ZnInGaO<sub>4</sub> in R3m, Si dopant on a Zn site, ordered model, charge +2, no free-carrier scattering, 1e20 defects/cm³ / HSE06 (partly with r²SCAN force constants) + T-matrix and Boltzmann transport (remark: the same calculation in r2SCAN missed its lab check on dopants that give free carriers; the defect's scattering is probably a little low; the real, disordered material conducts heat much less well) / mean phonon-defect scattering rate from the force-constant change alone (0.5 THz) 0.12 ns⁻¹ / mean phonon-defect scattering rate from the force-constant change alone (1 THz) 3.4 ns⁻¹
ZB GaAs, Sn dopant on an As site, charge +1, 2 unpaired electrons, no free-carrier scattering, 1e20 defects/cm³ / r²SCAN + T-matrix and Boltzmann transport (remark: this method missed its lab check on dopants that give free carriers; the defect's scattering is probably a little low; leaves out scattering by the defect's spin or reorientation; rough, as its electronic state depends on the k-points; sensitive to a small gap between the defect's levels) / mean phonon-defect scattering rate from the force-constant change alone (0.5 THz) 0.047 ns⁻¹ / mean phonon-defect scattering rate from the force-constant change alone (1 THz) 1.0 ns⁻¹ / mean phonon-defect scattering rate from the force-constant change alone (1.5 THz) 9.6 ns⁻¹ / mean phonon-defect scattering rate from the force-constant change alone (2 THz) 57 ns⁻¹ / mean phonon-defect scattering rate from the force-constant change alone (3 THz) 58 ns⁻¹ / mean phonon-defect scattering rate from the force-constant change alone (4 THz) 11 ns⁻¹